Simulation summary

Within AM05, RuNi₄ (I4/m) is found to have a near-Fermi-level density of states (DOS, window half-width ≈ 0.4 eV) of 1.624 states/eV per atom.
Within HSE12, a neutral He interstitial in LaCoPoO6 (P312) (27-atom cell) is found to have a calculated maximum gap around the Fermi energy of 3.420 eV and a calculated E_LUMO − E_HOMO of 3.420 eV.